Calculated properties

We ran r2SCAN+rVV10 on a surface Zn atom (bonded to 4 O; 1.4 Å below the adsorbate-free surface's top heavy atom) beside the adsorbed product of the step OH* + NH3 → NH2* + H2O on hydroxylated (0001) surface of wurtzite ZnO with 5.6 bridging OH groups per nm² (0.92 nm⁻² coverage) (remark: the slab has an unscreened polarization field; the product may have lower forms) and found that its d_min(Zn–O) is 1.95 Å and its length of the longest zinc–oxygen bond is 2.15 Å.